(001)-oriented Zr2AuC surface in Cmcm, #63, 7.0 Å thick film by PBEsol -> surface energy 1.8 J/m2
(101)-oriented Ba4SnP surface in P4/mmm, #123, 18.2 Å thick film by SCAN+rVV10 (remark: doubtful: it includes the strain energy of another functional's geometry) -> surface energy 0.4 J/m2
BaMgPdAl in R3m, (11-20) surface, 8.9 Å film by mBEEF (remark: doubtful: it includes the strain energy of another functional's geometry) -> surface energy 0.7 J/m2
In4AlP2Sb3 in Imm2, (010) surface, 8.8 Å film by PET-OMat-S (machine-learned potential) -> surface energy 0.4 J/m2
(100)-oriented Pd2Zn5 surface in P4/mbm, #127, 13.1 Å thick film by PBEsol -> surface energy 1.4 J/m2
IrRhCoAl3 in P4mm, (110) surface, 4.2 Å film by PBEsol+SOC (remark: doubtful: it includes the strain energy of another functional's geometry) -> surface energy 2.4 J/m2
CaMgIn in P4/nmm, (100) surface, 13.3 Å film by r2SCAN -> surface energy 0.8 J/m2
Zr2ZnIn in I4/mmm, (100) surface, 10.8 Å film by BEEF-vdW (remark: doubtful: it includes the strain energy of another functional's geometry) -> surface energy 1.4 J/m2
(010)-oriented Y3Sc7 surface in C2/m, #12, 4.7 Å thick film by LDA (remark: doubtful: it includes the strain energy of another functional's geometry) -> surface energy 1.1 J/m2
(11-20)-oriented AlB3P2As2 surface in P3m1, #156, 6.7 Å thick film by r2SCAN -> surface energy 0.6 J/m2
Mg6PtAg2 in P-3m1, (10-10) surface, 8.1 Å film by r2SCAN (remark: doubtful: the cells may differ in a second way, such as a distortion that only some of them made, so their differences needn't come from the stated change) -> surface energy 0.9 J/m2
Cu5Si (pentacopper silicide) in P-62m, #189, (10-10) slab, 3.8 Å thick film by HSE06 (remark: doubtful: it includes the strain energy of another functional's geometry) -> surface energy 1.4 J/m2
(110)-oriented Zr3FeN surface in Cmcm, #63, 12.5 Å thick film by HSE06 (remark: doubtful: it includes the strain energy of another functional's geometry) -> surface energy 2.2 J/m2
(110)-oriented TiTaWRu surface in P4mm, #99, 13.3 Å thick film by HSE06 (remark: doubtful: it includes the strain energy of another functional's geometry) -> surface energy 3.2 J/m2
(100)-oriented LaPdSb2 surface in P4/nmm, #129, 4.5 Å thick film by r2SCAN (remark: doubtful: it includes the strain energy of another functional's geometry) -> surface energy 0.8 J/m2
(110)-oriented rocksalt plutonium monobismuthide surface, 8.9 Å thick film by PBEsol+SOC (remark: not the ground state) -> surface energy 1.0 J/m2
RhCuSe4 in P2/m, (100) surface, 9.6 Å film by r2SCAN+SOC (remark: doubtful: it includes the strain energy of another functional's geometry) -> surface energy 0.5 J/m2
ScTiIr in Pnma, (100) surface, 9.7 Å film by HSE12s (remark: doubtful: it includes the strain energy of another functional's geometry) -> surface energy 2.0 J/m2
(010)-oriented Mg2Pb2Se3Te surface in P1, #1, 8.3 Å thick film by PBEsol -> surface energy 0.4 J/m2
(100)-oriented Sc3GeN surface in P4/mbm, #127, 9.1 Å thick film by PET-MAD-S 1.6 (machine-learned potential) -> surface energy 1.5 J/m2
Hf3Rh2PdAl3 in P-62m, (10-10) surface, 18.5 Å film by BEEF-vdW (remark: doubtful: it includes the strain energy of another functional's geometry) -> surface energy 2.1 J/m2
Li4ZnN2 in R-3m, (11-20) surface, 7.2 Å film by mBEEF (remark: doubtful: it includes the strain energy of another functional's geometry) -> surface energy 0.8 J/m2
(001)-oriented MgScZn3 surface in Cmcm, #63, 4.3 Å thick film by MACE-MPA-0 (machine-learned potential) -> surface energy 1.0 J/m2
TaNb2W2Mo in Amm2, (010) surface, 4.5 Å film by r2SCAN+SOC -> surface energy 2.9 J/m2